β-trisilicon tetranitride (P6$_3$/m), interstitial Pt ($\mathrm{Pt_{i}}$), lowest-energy structure taken separately for each charge / HSE06 (remark: not checked against measurements) / P$_{min}$ (q = -2, E$_F$ at VBM), lowest principal value of the elastic dipole tensor P$_{ij}$ (P > 0 for expansion) 3.6 eV / elastic dipole tensor, middle principal component, q = -2, E$_F$ at VBM, positive if the defect expands the lattice 3.6 eV / maximum eigenvalue of the elastic dipole tensor P$_{ij}$ for q = -2 and E$_F$ = E$_{VBM}$ (positive = expansive) 13.5 eV
one Fe atom on suspended single-layer h-BN with a double vacancy, at the transition state for crossing the sheet / r2SCAN+rVV10 / distance from the sheet's mid-plane 0.00 Å / Fe Bader charge 1.04 e / atomic moment of iron by Hirshfeld analysis 3.38 μB / net spin moment 4 μB / shortest iron–nitrogen distance 1.85 Å / shortest iron–boron distance 2.11 Å
zirconium disilicide (ZrSi$_2$) (Cmcm), Si antisite on the Zr site (SiZr) / RPBE + dilute-defect thermodynamics (remark: not checked against measurements) / effective energy of formation of the defect at low temperature, stoichiometric crystal 1.62 eV
SiF4 adsorbed on Ni-terminated δ-Ni2Si(100) (axes b < a < c) / detailed balance with unit sticking on rev-vdW-DF2 (remark: this method missed its lab check on binding energies) / log10 of the desorption rate constant in s⁻¹ at 200 °C 12.6 / log10 of the desorption rate constant in s⁻¹ at 300 °C 12.9 / log10 of the desorption rate constant in s⁻¹ at 400 °C 13.0
bare W(110) surface, C atom (bonded to 3 H and O) of intact adsorbed SiMe3(OMe), coverage 0.88 × 10¹⁴ cm⁻² / RPBE ΔSCF on r2SCAN+rVV10 geometries (remark: its lab check passed, but had no case like this) / C 1s binding energy (referenced to the Fermi level, calibrated to one measured line) 286.34 eV
excess Cs atom in non-crystalline Si$_3$N$_4$, net charge +1, mean of the cells / r2SCAN+rVV10 on r2SCAN geometries (remark: not checked against measurements; a learned potential made the glass; the guest binds to a flaw of the glass in some cells; a lower path may be missing) / migration barrier over 10 Å from the lowest-energy site 8.07 eV
carborundum (SiC) (P6$_3$mc), interstitial He at the (3,1) single Shockley stacking fault on the (0001) plane, 4H polytype, Zhdanov stacking sequence running towards the silicon face, in the 0 charge state / r2SCAN (VASP) / He Bader charge (most energetically favorable site at or next to the fault plane) -0.1 e / distance from He to its nearest Si neighbor at the most energetically favorable site within or next to the fault 2.010 Å / net atomic charge of He from Bader analysis, far from the fault -0.1 e / smallest helium–silicon separation well away from the fault 2.010 Å / relaxation volume Ω$_{rel}$ in the bulk-like region distant from the fault 3.4 Å3
gas-phase reaction AlBr3 + H2S → AlBr2(SH) + HBr / PBE0-D3(BJ) (remark: not checked against measurements) / heat of reaction at 298 K (ΔH, negative if exothermic) 38.1 kJ/mol / entropy change of the reaction at 298 K and 1 bar 7 J/(mol K)
pristine (0001) facet of hexagonal-phase La$_2$O$_3$, Cl atom (in Cl3Hf; bonded to Hf, and to 2 La of the surface) of the adsorbed product of the step HfCl4 → HfCl3* + Cl*, coverage 0.83 × 10¹⁴ cm⁻² / HSE06 ΔSCF on r2SCAN+rVV10 geometries (remark: not checked against measurements; the product may have lower forms; a little less sure, as it converged slowly) / Cl 2p3/2 core-level shift with respect to Hf-bound Cl in gaseous HfCl$_4$ -2.86 eV
zinc-blende GeSi (F-43m), Br on Ge's site, ordered model, charge +1, no free-carrier scattering / HSE06 (partly with r2SCAN force constants) + T-matrix and Boltzmann transport (remark: the same calculation in r2SCAN missed its lab check on dopants that give free carriers; rough, as its electronic state depends on the k-points; the real, disordered material conducts heat much less well; rough, as an atom is too loosely held to be harmonic) / defect density threshold for 10% suppression of κ$_{ph}$ at T = 300 K 8.9e+17 cm^-3 / defect density threshold for 50% suppression of κ$_{ph}$ at T = 300 K 2e+19 cm^-3
substitutional La_Hf in a W(110)/m-HfO$_2$(010)/W(110) stack with 5.6 excess O atoms per nm², distance to the outermost electrode plane 10.6 Å, interface 2, in HfO$_2$ (monoclinic), coordination 7 O, sheet density 9.4×10¹³ cm⁻² / r2SCAN (remark: one site in one model; includes a wider rearrangement of the stack; not checked against measurements) / energy to form the defect with electrons exchanged at the electrode Fermi level and atoms with dhcp lanthanum and hcp hafnium 1.24 eV
Si vacancy with added H near the interface of SiO2 on the polar faces of 4H-SiC, interface 1 (SiO$_2$ on the silicon face, (0001), of 4H-SiC), 3.2 Å into the 4H-SiC / HSE06 (remark: one site in one model; the passivant doesn't stay bonded at the defect; the defect moves or rebonds away from this site) / net spin moment, q = +3 0.00 μB / H–Si bond length, the shortest bond of the H atom, in charge state +3 1.806 Å / intrinsic atomic orbital (IAO) partial charge of H in charge state +3 -0.19 e
zinc–lanthanum neutral-atom pair in isolation, lowest-energy state found, separate α and β spatial orbitals / scalar-relativistic r2SCAN / number of unpaired electrons (n$_α$ − n$_β$) at r = 1.3 Å 1 / number of unpaired electrons (n$_α$ − n$_β$) at r = 1.4 Å 1 / number of unpaired electrons (n$_α$ − n$_β$) at r = 1.5 Å 1 / number of unpaired electrons (n$_α$ − n$_β$) at r = 1.6 Å 1 / number of unpaired electrons (n$_α$ − n$_β$) at r = 1.8 Å 1 / number of unpaired electrons (n$_α$ − n$_β$) at r = 2 Å 3
TaCl5 adsorbed on α-cristobalite SiO2(101) with 4.9 Si-CH3 per nm², coverage 0.61 per nm², intact / HSE06-D3//r2SCAN+rVV10 (remark: not checked against measurements) / adsorption energy, defined as E(adsorbate/surface) − E(surface) − E(free adsorbate) -0.49 eV
gaseous InMe(NH2), name: amido(methyl)indium / ωB97M-V without VV10//ωB97X-D3(BJ) (remark: not checked against measurements) / mean electronic polarisability at zero frequency 10.6 Å3
bare Cu(111) surface, N atom (bonded to N and C, and to Cu of the surface) of intact adsorbed benzotriazole, coverage 1.14 × 10¹⁴ cm⁻² / r2SCAN ΔSCF on r2SCAN+rVV10 geometries (remark: its lab check passed, but had no case like this) / N 1s binding energy (referenced to the Fermi level, calibrated to one measured line) 399.43 eV
gas-phase reaction Ti(tBu)(NMe2)3 → TiH(NMe2)3 + Me2C=CH2 / ωB97M-V//PBE0-D3(BJ) (remark: not checked against measurements) / heat of reaction at 298 K (ΔH, negative if exothermic) 89.2 kJ/mol / reaction Gibbs energy, Δ$_r$G, at T = 298 K and p = 1 bar 35 kJ/mol / reaction Gibbs energy, Δ$_r$G, at T = 500 K and p = 1 bar -3 kJ/mol / reaction Gibbs energy, Δ$_r$G, at T = 700 K and p = 1 bar -40 kJ/mol
wurtzite BeO (P63mc), In on Be's site, charge +1 / r2SCAN / In displacement from the ideal lattice site 0.03 Å
first intermediate in the aqueous cleavage of the Ga-O bond of [Ga(OH)3-OSi(OH)3]⁻ (a cluster model of a silicate of Ga) by HF2⁻, 3 further explicit waters, etchant at 1 mol/L, a path on which the metal first binds the new group; at this point: with the bond whole and a new group other than water on the metal / B3LYP-D4/C-PCM (remark: continuum solvation is poor at so high a charge) / Ga–O distance to the leaving group 1.841 Å / interatomic distance between Ga and F in the new bond 1.854 Å / ∠(new ligand–central atom–leaving group) 102 degrees
substrate-free HfO$_2$ film 6 cation layers thick, cut parallel to the (100) plane of the monoclinic P21/c crystal, HCl coverage of 1 per 27 Å² on each side / HSE06 on r2SCAN+rVV10 geometries (remark: not checked against measurements; sensitive to the arrangement of H; the k-mesh can miss a band edge) / ionisation energy I (mean of top and bottom faces) 9.02 eV / electron affinity E$_{vac}$ − E$_C$ (avg. of both sides) 3.75 eV / calculated energy gap (counting any surface states) 5.28 eV
Ti-substituted Al$_{0.75}$Sc$_{0.25}$N in the zinc blende structure, 12.5% of cation sites, charge-balanced by empty cation sites (4.17% of cation sites), cell and ions relaxed to zero stress, single Al$_{28}$Sc$_{12}$Ti$_6$N$_{48}$ SQS cell / r2SCAN+rVV10 / effective coordination number of N 3.6 / average bond length l$_{av}$ of N 1.934 Å
a-In-Ga-Zn-O (In:Ga:Zn = 2:2:1) containing an H_i defect, averaged over samples, E$_F$ at the CBM, relative to ½H$_2$ / r2SCAN (remark: a learned potential made the glass; not checked against measurements) / E$_f$ at the most stable site (q = +1) -1.25 eV / minimum E$_{form}$ over sites (q = -1, non-hydride structures omitted at q = -1) 0.72 eV
zirconium (Zr) (P6$_3$/mmc), Cr solute atom at an Zr lattice site near the I2 SF on (0001) / r2SCAN (remark: not checked against measurements) / E$_{seg}$ at the site nearest the fault plane, negative for binding -0.034 eV / segregation energy at the lowest-energy site near the fault (negative = bound) -0.152 eV
intermediate in the aqueous cleavage of the Ga-As bond of Ga(OH)2(H2O)-AsH2 (a cluster model of GaAs) by acid hydrolysis with H3O⁺, 6 further explicit waters, etchant at 1 mol/L, hydrolysis; at this point: with the bond whole and no new group other than water on the metal / B3LYP-D4/C-PCM / Ga–As distance to the leaving group 2.724 Å
layered hexagonal (held flat) AlN with Zn on 8.33% of the cation sites and Ta on 4.17% of the cation sites, stress-free, one quasi-random Al42Zn4Ta2N48 cell / r2SCAN+rVV10 (remark: not checked against measurements) / lattice constant a 3.314 Å / c lattice parameter 4.203 Å
gas-phase dissociative ionization e⁻ + Hf(NMe2)2(OH)2 → Hf(NMe2)(OH)2 + NMe2⁺ + 2 e⁻ / PBE0-D3(BJ)//ωB97X-D3(BJ) (remark: not checked against measurements; a ground state's spin is unsure; the ion is taken intact, though it has a lower isomer) / E$_{th}$ (thermochemical, 0 K) 12.48 eV
dangling bond on an N atom bonded to three Ga, near SiO2/polar-Al0.25Ga0.75N interfaces, 1.1 Å into the Al0.25Ga0.75N from interface 2, the N face, (000-1), of Al0.25Ga0.75N against SiO2 / r2SCAN (remark: one site in one model; one charge is only metastable; the defect moves or rebonds away from this site; not converged with the cell's size; the same calculation in HSE06 failed its lab check on Si and SiC) / thermodynamic charge-state transition energy (+1/0) from the valence band top of Al$_{0.25}$Ga$_{0.75}$N -0.63 eV
Al$_{0.67}$Sc$_{0.33}$N:Be,O (layered hexagonal, planarity enforced, Be = 8.33% of cations, O = 8.33% of anions), cell and ions relaxed to zero stress, single Al$_{28}$Sc$_{16}$Be$_4$N$_{44}$O$_4$ SQS cell / HSE06 on r2SCAN+rVV10 geometries (remark: not checked against measurements) / highest occupied level relative to that of the wurtzite phase, aligned at the anions 1.02 eV / shift of the conduction band minimum from its wurtzite-phase value, referenced to the anions -0.39 eV
amorphous 1:1:2 indium-gallium-zinc oxide, Zn atom (bonded to 4 O; 3.37 Å from the defect) at interstitial H (charge -1; as a hydroxyl; nearest metals Ga at 2.3 Å, Zn at 2.4 Å, Zn at 2.5 Å, Zn at 2.5 Å and In at 3.1 Å) / HSE06 on r2SCAN geometries (remark: such values missed their lab check; a learned potential made the glass; it may ionize in a larger cell; metals trap two of the electrons, and in HSE06 such forms are almost never as stable as charge +1) / ⁶⁷Zn quadrupole coupling constant (C_Q) -19.4 MHz
amorphous 1:1:4 indium-gallium-zinc oxide, H atom (neighbours Ga at 1.61 Å (which has 3 O), Zn at 2.04 Å (4 O), Zn at 2.21 Å (4 O); nearest O at 2.52 and 2.60 Å) at an O vacancy holding two H (charge 0; as two H on metals; the missing O was bonded to 2 Ga and 1 Zn; nearest metals Zn at 1.9 Å, Ga at 1.9 Å, Ga at 2.1 Å, Ga at 3.0 Å and Ga at 3.1 Å) / HSE06 on r2SCAN geometries (remark: such values missed their lab check, which had only other elements; a learned potential made the glass; includes a lasting rearrangement of the glass) / ²H quadrupole coupling constant C_Q 0.065 MHz / quadrupolar asymmetry parameter η$_Q$ 0.21
the reaction Al(CH3)I* → Al(CH3)* + I* on Al-terminated θ-CuAl2(001) / rev-vdW-DF2 / breaking Al-I bond distance at the TS 3.68 Å / abs(ν$_{imag}$) at the TS, rigid slab 25 cm-1 / ZPE correction to the forward barrier -0.02 eV
gaseous TiMe(OMe)3 / PBE0-D3(BJ) / μ 1.94 D / highest occupied molecular orbital (HOMO) energy -7.22 eV / calculated frontier orbital energy gap 6.71 eV / E$_{ZPE}$ 419.6 kJ/mol / standard molar entropy S°_m(298 K) 493 J/(mol K) / harmonic ν̃ of the most intense IR band 1204 cm-1